PBE predicts that a neutral Zr vacancy in HfZrTiN3 (I4mm) (30-atom cell, from the pure elements) has a formation energy E_f of 2.64 eV.
LDA predicts that a neutral N vacancy in MoN (P63/mmc) (32-atom cell, N-rich) (remark: doubtful: it includes the strain energy of another functional's geometry) has a formation energy E_f of 2.24 eV.
PBEsol gives a neutral Au monovacancy (site 2 of 3) in AgCuAu3Sn3 (Pm) (32-atom host supercell, chemical potentials taken from the elemental phases) (remark: doubtful: it includes the strain energy of another functional's geometry) a formation energy E_f of 0.80 eV.
revPBE+D3(BJ) gives neutral Si on the Sn site in ordered MgSn0.5Si0.5N2 (Ama2) (32-atom host supercell, chemical potentials taken from the elemental phases) a formation energy E_f of -2.55 eV.
r2SCAN+D3(BJ) predicts that a neutral Al monovacancy (5-fold site) in Al2O3 (R3m) (O-rich environment, 35 atoms per supercell) (remark: doubtful: it includes the strain energy of another functional's geometry) has a formation energy E_f of 3.99 eV.
LDA predicts that a neutral Ge monovacancy (site 4 of 6) in ordered GeSe0.5Te0.5 (P3m1) (36-atom host supercell, chemical potentials taken from the elemental phases) (remark: doubtful: it includes the strain energy of another functional's geometry) has a formation energy E_f of 0.66 eV.
r2SCAN predicts that a neutral O monovacancy in tetragonal GeO2 (Ge-rich environment, 24 atoms per supercell) has a formation energy E_f of 2.38 eV.
PBEsol gives neutral Zr on the Si site in ZrSiC2 (R3m) (28-atom host supercell, chemical potentials taken from the elemental phases) a formation energy E_f of -0.36 eV.